Cs4Mg3Br4Cl6 (space group I4/mmm) / r2SCAN meta-GGA / density ρ 3.67 g/cm³ / energy relative to the most stable decomposition products 22 meV per atom / cohesion energy 3.35 eV atom⁻¹